Q: What does ωB97M-V/SMD//B3LYP-D4 give for the aqueous Si(OH)2F-OSiH3 + H2SO4 reaction (Si–O cleavage, SiO2 cluster model) (associative route in 1 M pre-associated etchant with 3 extra explicit solvent waters) (remark: this method missed its lab check)?
A: The electronic energy of the product complex relative to the isolated reactants is -23.5 kJ/mol.

Task: estimate the HSE06 hybrid DFT result for substitutional F at the O site in a-InGaZnO with In:Ga:Zn = 2:1:1 (on a threefold O site with Ga (1.83, 1.88 Å) and In (2.12 Å) neighbors in the defect-free host, Fermi energy at the conduction band edge, with respect to ½F2 and ½O2) (remark: a learned potential made the glass; not checked against measurements; one site in one model).
Answer: E_form, charge state +1 -0.41 eV and E_form, charge state -1 1.34 eV

Q: What does rev-vdW-DF2 on r²SCAN+rVV10 geometries give for Ru adatom on free-standing O-doped 1H-MoTe2 monolayer (one upper-face Te replaced by O) (remark: not checked against measurements; a trap on the path costs more to leave; from below, a trap on the path costs more to leave; assumes that the spin changes freely)?
A: The through-layer migration barrier for an atom landing on the upper face, relative to its landing site is 1.68 eV and the out-of-plane diffusion barrier across the sheet from the bottom side, from the landing site is 0.23 eV.

Task: estimate the r²SCAN with HSE06 band edges result for interstitial Au in α-Al2O3 in R-3c (in the growth that favours it most, with chemical potentials relative to the elements of 0 eV for Au) (remark: a lower state may be missing; the guest may have taken a host atom's site; not checked against measurements).
Answer: energy of formation for net charge +2 with the electron chemical potential at the VBM 4.08 eV, energy of formation for net charge +1 with the electron chemical potential at the VBM 7.19 eV and defect formation energy with E_F halfway between the VBM and CBM 11.24 eV

Task: estimate the B3LYP-D4/C-PCM with no outer waters result for aqueous [Co(C3H2O4)(OH)(H2O)3]⁻ (octahedral, quartet, ligand bound by 2 carboxyl O; ligand, in any protonation state: malonate).
Answer: length of the shortest bond between Co and a carboxyl O of the ligand 2.048 Å, largest distance from Co to a coordinated carboxyl O atom 2.057 Å, d(Co–OH) 1.979 Å, minimum Co–O(H2O) bond distance 2.168 Å and maximum Co–O(water) bond length 2.474 Å

Task: estimate the PBE0-D3(BJ)//ωB97X-D3(BJ) result for the gas-phase oxidative addition Ru(acac)2(CO) + NH3 → RuH(acac)2(NH2)(CO) (acac: acetylacetonate) (remark: the same calculation in ωB97M-V missed its lab check on activation energies).
Answer: activation enthalpy at 298 K relative to the separated reactants on the singlet surface 201.6 kJ/mol

Q: What does PBEsol ΔSCF on r²SCAN+rVV10 geometries give for a Cl atom (bonded to Si, and to Ti of the surface; Cl-Si 2.39 Å, Cl-surface Ti 2.50 Å; one of 2 alike) of intact adsorbed Si(nPr)Cl3 on clean TiN(100) (adsorbed at an areal density of 0.86/nm²) (remark: not checked against measurements; at best metastable, as a reacted form is lower; a bond of the surface opens)?
A: The core-level Cl 2p3/2 binding-energy shift (relative to Cl bonded to Si in gaseous Si(nPr)Cl3, after adding the adsorbate-free surface's work function) is -3.88 eV.

Task: estimate the PBEsol on HSE06 geometries result for Vac_Si-Al_Si in Si (charge -2, spin 1/2, about C2h symmetry, nucleus: Al with 6 Si at 2.70 to 2.74 Å, part of the defect, 2.73 Å from the atom with the most spin) (remark: the isotropic part lacks core polarization).
Answer: isotropic hyperfine parameter a for ²⁷Al -22.6 MHz and ²⁷Al dipolar hyperfine coupling b (A_∥ = a_iso + 2b) -0.05 MHz

Task: estimate the r²SCAN+rVV10 result for wurtzite GaN with Ca on 8.33% of the cation sites and Ta on 4.17% of the cation sites (stress-free, one quasi-random Ga42Ca4Ta2N48 cell, lowest unconstrained path found for polarization reversal in 48 formula units).
Answer: transition-state volume per cation 24.23 Å3, c/a ratio in the transition-state geometry 1.629 and theoretical E_g (at the transition state) 1.8 eV

Task: estimate the r2SCAN meta-GGA result for wurtzite AlN alloyed with Sr and Si at 4.17% and 4.17% of the cation sites, respectively (relaxed lattice parameters and positions (zero stress), one Al44Sr2Si2N48 SQS, no configurational averaging) (remark: the same calculation in r2SCAN+rVV10 missed its lab check).
Answer: high-frequency relative permittivity ε_∞ perpendicular to c 4.31 and optical dielectric constant along the c-axis 4.47

Q: What does TASK give for an O vacancy near the interface of monoclinic HfO2(001) on amorphous SiO2 (0.6 Å into the amorphous SiO2 from interface 2, at a site bonded to 1 Hf + 1 Si) (remark: one site in one model; the same calculation in HSE06 missed its lab check)?
A: The ε(0/-1) − E_VBM (monoclinic HfO2) is 4.81 eV and the ε(-1/-2) − E_VBM (monoclinic HfO2) is 5.46 eV.

Task: estimate the ωB97M-V without VV10//ωB97X-D3(BJ) result for gaseous TaH2F3 (name: trifluorodihydridotantalum) (remark: not checked against measurements).
Answer: mean static electronic polarizability ⟨α⟩ 6.46 Å3

Q: What does ωB97X-D3(BJ) give for gaseous LaS (name: lanthanum monosulfide)?
A: The La Hirshfeld charge is 0.55 e, the S Hirshfeld charge is -0.55 e, the Hirshfeld N_α − N_β for the La atom is 0.99 and the Hirshfeld N_α − N_β for the S atom is 0.01.

Task: estimate the LDA + Landauer transport result for Mn impurity at the hcp Ru (11-21)[1-100] symmetric tilt GB (substitutional at Ru site, 1.19 solute atoms/nm²) (remark: the same calculation in r2SCAN missed its lab check on pure metals' clean boundaries; the functionals differ widely on the added resistance; what a magnetic solute adds depends strongly on the functional; may not be converged).
Answer: added area-specific resistance vs. the undoped boundary 0.026 fΩ m², resistance-area product 0.421 fΩ m², average probability of electron reflection 39.7 % and ballistic Landauer conductance per unit area 0.9441 ×10¹⁵ S/m²

Task: estimate the r²SCAN+rVV10 result for substitutional defect Ag_In in an unsupported InSe sheet one monolayer thick (remark: not checked against measurements).
Answer: formation energy when neutral (from fcc Ag and solid In) 2.06 eV

Q: What does HSE06 hybrid DFT give for a Si atom (bonded to 1 Ge at 2.38 Å and 2 Si at 2.39 to 2.44 Å; 2.1 Å from the defect's centre; 3.7 Å into the Si0.75Ge0.25 from the interface) at a Si vacancy (charge 0; 4.8 Å into the Si0.75Ge0.25 from the interface) in a stack of SiO2 on strained Si0.75Ge0.25(001) lattice-matched in plane to Si (remark: one small model of the interface; the alloy is an ordered stand-in)?
A: The ground-state IAO charge of Si is 0.02 e.

Task: estimate the rev-vdW-DF2 result for Ru(chd)(CO)3 adsorbed on Al-terminated RuAl(100) precovered with 4.3 C2H5 per nm² (1.61 nm² cell, chd: 1,3-cyclohexadiene).
Answer: net atoms-in-molecules (AIM) charge of the adsorbate -0.11 e, ΔWF on adsorption -0.63 eV and harmonic ν_max of the adsorbate 3094 cm⁻¹

Q: What does r²SCAN+rVV10 give for wurtzite Al0.67Sc0.33N with Mg on 12.5% of the cation sites and compensating vacancies on 4.17% of the N sites (relaxed lattice parameters and positions (zero stress), one Al26Sc16Mg6N46 SQS, no configurational averaging)?
A: The V per cation is 23.53 Å3, the axial ratio c/a is 1.468 and the ū (cell-averaged internal parameter) is 0.4132.

Q: What does optB88-vdW//rev-vdW-DF2 give for cleavage of hydrogen from surface-bound C2H6, with C2H5 and H both staying adsorbed, on Al3Ti(110) terminated by aluminum (remark: not checked against measurements)?
A: The ΔE of reaction with adsorbates at infinite separation is 0.52 eV.

Task: estimate the r²SCAN on r²SCAN+rVV10 geometries result for a Si atom (in C3H9Si; bonded to 3 C, and to 2 Cu of the surface) of the adsorbed product of the step SiMe3(NMe2) → SiMe3* + NMe2* on Cu(111) (clean surface) (adsorbed at an areal density of 1.14/nm²) (remark: the product may have lower forms).
Answer: atoms-in-molecules (AIM) charge on Si in the ground state 2.04 e, atoms-in-molecules (AIM) charge on Si with the core vacancy present and its charge counted 1.15 e and adsorbate Bader electron gain in the core-hole state (overstates charge transfer) 0.89

Task: estimate the HSE06 on r²SCAN geometries result for a Ga atom (bonded to 5 O; to 4 O without the defect; 2.44 Å from the defect) at interstitial H (charge -1; as a hydroxyl; nearest metals Zn at 2.4 Å, Ga at 2.4 Å, Zn at 2.7 Å, In at 3.1 Å and In at 3.3 Å) in amorphous InGaZnO4 (remark: such values missed their lab check; a learned potential made the glass; metals trap two of the electrons, and in HSE06 such forms are almost never as stable as charge +1; includes a lasting rearrangement of the glass).
Answer: gallium-71 quadrupolar coupling C_Q -23.7 MHz

Task: estimate the rev-vdW-DF2 result for the reaction IrCp(CO)* → Ir(CO)* + (Cp)* on Si-terminated IrSi(011) (axes b < a < c) (remark: this method missed its lab check).
Answer: activation barrier relative to the adsorbed reactant 0.36 eV

Task: estimate the ωB97M-V//ωB97X-D3(BJ) result for the gas-phase dissociation AlMe2(NEt2)⁺ → AlMe(NEt2) + CH3⁺ (remark: not checked against measurements).
Answer: ΔE of dissociation at 0 K 6.02 eV

Q: What does PBE0-D4//rev-vdW-DF2 give for the sublimation 1/2 Ga2(C7H8NO)2(Me)4(s) → GaC9H14NO(g) (C7H8NO has SMILES CC([O-])c1ccccn1) (molecular crystal in the P2/c structure, primitive cell of 2 formula units) (remark: the same calculation in rev-vdW-DF2 missed its lab check on differences between like compounds)?
A: The magnitude of the static lattice energy (vibrations neglected) is 119.8 kJ/mol and the heat of sublimation at 298 K (approximated as static energy − 2RT) is 114.9 kJ/mol.

Q: What does DFT-LDA give for (Bi, Na) co-doped SrTiO3 perovskite (1 Bi and 1 Na on Sr sites per 4 f.u.) (lowest-energy configuration found, zero stress, space group Pm, pseudocubic axes a ≤ b ≤ c, single-domain response at 0 K and constant strain) (remark: the same calculation in r2SCAN+rVV10 missed its lab check; the cell is polar, so this may be a frozen ferroelectric's response; omits the quantum motion that keeps real SrTiO3 non-polar)?
A: The smallest principal value of the zero-frequency dielectric tensor is 43.1, the median eigenvalue of the static permittivity tensor ε_s is 107 and the largest principal static dielectric constant is 125.

Task: estimate the r2SCAN meta-GGA result for a single vacancy at the (311) surface of face-centered cubic aluminum (ideal bulk termination) (remark: this method missed its lab check on pure metals' adatoms).
Answer: activation energy for migration along [0-11] 0.61 eV, overall activation energy of [0-11]-direction diffusion (formation and migration combined) 0.80 eV, E_m⊥, migration barrier perpendicular to the [0-11] direction 0.89 eV and diffusion activation energy (formation + migration) across [0-11] 1.09 eV

Q: What does r²SCAN + Landauer transport give for the C11b MoSi2 (112)[1-10] symmetric tilt GB with Mo on Si sites (solute concentration per unit boundary area: 1.22 nm⁻²) (remark: this method missed its lab check on pure metals' clean boundaries; may not be converged; sensitive to the cell, as the crystal has few channels)?
A: The added area-specific resistance vs. the undoped boundary is -4.6 fΩ m², the resistance-area product is 10.3 fΩ m², the average probability of electron reflection is 57.1 % and the ballistic Landauer conductance per unit area is 0.05563 ×10¹⁵ S/m².

Q: What does scalar-relativistic LDA give for a pair of neutral Se and W atoms in vacuum (energies in the center-of-mass system, classical scattering by the repulsive branch of the lowest state identified) (remark: not checked against measurements)?
A: The momentum-transport cross section for collisions at 100 eV is 4.72 Å², the momentum-transport cross section for collisions at 300 eV is 3.04 Å², the momentum-transport cross section for collisions at 1000 eV is 1.72 Å² and the momentum-transport cross section for collisions at 3000 eV is 0.965 Å².

Task: estimate the r²SCAN+rVV10//rev-vdW-DF2 result for the surface reaction MoOCl4(ads) + AlH3(ads) → AlH3Cl(ads) + MoOCl3(ads) on Mo(110) (remark: the same calculation in rev-vdW-DF2 missed its lab check; the barrier may be far too high, as the path may not begin at the reactant's lowest pose; only an estimate, as no saddle converged).
Answer: E_TS − E_IS, with the reactants adsorbed separately as the initial state 0.75 eV

Task: estimate the optB88-vdW//r²SCAN+rVV10 result for the reaction Ge2H6 → Ge2H5* + H* (with the H going to the surface's N or O, opening one of the surface's Si-N bonds) on amorphous Si2N2O with 1.7 NH2, 3.4 OH and 3.4 NH per nm² (1.18 nm² cell) (remark: not checked against measurements; its edge-sharing tetrahedra may be unusually reactive; one patch of a glass that a learned potential made; the slab has a lower form).
Answer: adsorbed-product state energy with respect to the isolated reactants -0.18 eV

Q: What does PBEsol ΔSCF on r²SCAN+rVV10 geometries give for a Cl atom (bonded to Si of the surface) of reacted SiMe2Cl2 (split into C2H6ClSi (on Ni and Si) and Cl (on Si)) on bare (010) surface of NiSi (space group Pnma, b < a and b < c) (adsorbed at an areal density of 0.89/nm²) (remark: its lab check passed, but had no case like this; the thin slab distorts; the surface is metastable, as it has a lower form; other products may be lower)?
A: The Cl 2p3/2 binding energy (referenced to the Fermi level, calibrated to one measured line) is 198.80 eV.

Q: What does scalar-relativistic MP2 give for a pair of neutral Zr and Bi atoms in vacuum (spin treatment: unrestricted, state: lowest found) (remark: less sure, as one determinant describes the pair poorly; unlike r2SCAN's)?
A: The excess of α over β electrons at an interatomic distance of 1.8 Å is 1.